| Compound | Space group | Theory | Result |
|---|---|---|---|
| MgZn2Cd2HgTe6 | Cm | DFT-HSE06 | average distance from Mg to its 4 nearest neighbors 2.787 angstrom; average distance from Zn to its 4 nearest neighbors 2.699 angstrom |
| MgZnC2N4 | I212121 | DFT-HSE06 | average distance from Mg to its 4 nearest neighbors 2.061 angstrom |